Calculated properties

β-Si3N4(0001) with 6.0 OH and 6.0 NH per nm², reaction N-H* + RuCp2 → N-Ru(C5H5)* + CpH (RuCp2 = bis(cyclopentadienyl)ruthenium), 1.50 nm² cell; r2SCAN+rVV10 (remark: a structure isn't fully relaxed; the slab has a lower form); interatomic distance across the newly formed Ru–N bond in the relaxed product 2.27 angstrom